[HSE06 at r²SCAN's lattice] 4H-silicon carbide, (V_{C} + Si_{C}) complex, 4H polytype, charge +1, C1 symmetry, local vibrational mode: the highest of 2, in a phonon gap (remark: its lab check passed, but had no case like this): harmonic frequency = 663 1/cm
[GGA-PBEsol] otherwise H-terminated Si(001)-2×1, band of the rock of SiH3 bonded to Si (2 modes per cell) at the reacting site after the step Si2H6(g) → SiH3* + SiH3* (at the two atoms of one dimer (bare Si and bare C)), cell area 2.4 nm² (remark: the product may have lower forms): intensity-weighted ⟨ν̃_harm⟩ = 482 1/cm
[r²SCAN+rVV10] (0001) surface of β-Si3N4 bearing 6.0 NH2 and 6.0 NH per square nanometer, band of the bend of CH bonded to two C (mixed with the skeletal bend at C bonded to two C and Si; the 8th highest in wavenumber of 9 such; one mode per cell) at the reacting site after the step N-H* + SiPh(OMe)3 → N-SiPh(OMe)2* + MeOH, cell area 1.5 nm² (remark: such values missed their lab check in r2SCAN+rVV10; the product may have lower forms): harmonic vibrational frequency = 753 1/cm
[r²SCAN+rVV10] α-cristobalite SiO2(101) slab bearing 4.9 single silanols (≡Si-OH) per square nanometer of surface, band of the O-H stretch of weakly hydrogen-bonded OH bonded to Si (one mode per cell) at the reacting site before the step O-MoCl4* + SiH4 → O-MoHCl3* + SiH3Cl (earlier: MoCl5 binds at O-H and loses Cl as HCl), cell area 1.6 nm² (remark: such values missed their lab check in r2SCAN+rVV10): harmonic vibrational frequency = 3677 1/cm, harmonic frequency with H replaced by D = 2678 1/cm
[GGA-PBEsol] OH-covered monoclinic HfO2(-111) (2.3 terminal OH nm⁻², 2.3 bridging OH nm⁻²), band of the O-H stretch of hydrogen-bonded OH bonded to two Hf (one mode per cell) at the reacting site before the step O-H* + RuCp2 → O-Ru(C5H5)* + CpH, cell area 1.3 nm² (remark: such values missed their lab check in r2SCAN+rVV10): harmonic vibrational frequency = 2691 1/cm
[GGA-PBEsol] amorphous InGaZnO4 with a surface OH density of 6.9 nm⁻², band of the rock of CH3 bonded to C (mixed with the C-C stretch of CH3 bonded to C; the lower in wavenumber of 2 such; one mode per cell) at the reacting site before the step O-H* + O-SiH2(NEt2)* → (O)2SiH2* + HNEt2 (earlier: SiH2(NEt2)2 binds at O-H and loses NEt2 as HNEt2), cell area 1.2 nm² (remark: such values missed their lab check in r2SCAN+rVV10; one small patch, and a learned potential made the glass): harmonic vibrational frequency = 1063 1/cm
[GGA-PBEsol] bare molybdenum (110) substrate, band of the antisymmetric Mo-N stretch of NH2 bonded to two Mo (2 modes per cell) at the reacting site after the step N2H4 → NH2* + NH2* (N2H4 dissociates at its N-N bond), cell area 1.1 nm² (remark: such values missed their lab check in r2SCAN+rVV10; the product may have lower forms): intensity-weighted ⟨ν̃_harm⟩ = 345 1/cm
[r²SCAN+rVV10] clean p(2×2)-reconstructed Ge(100) surface with asymmetric dimers, gain peak (mostly the antisymmetric deformation of CH3 bonded to N; the higher in wavenumber of 2 such) in the infrared difference spectrum (after less before, reacting groups only, field normal to the surface, 20 cm-1 line width) of the step Hf(NMe2)4 → Hf(NMe2)3* + NMe2*, cell area 1.3 nm² (remark: the product may have lower forms): harmonic vibrational frequency = 1499 1/cm